Calculated properties

crystal	case	functional	imaginary frequency magnitude [1/cm]	sum of Hirshfeld charges on the atoms of the first reactant [e]	net spin population (α − β) on the first reactant moiety
transition state of the gas-phase protolysis NiCp2 + HBr → NiCpBr + CpH	reaction in the triplet state	ωB97X-D3(BJ)	79	0.00	1.97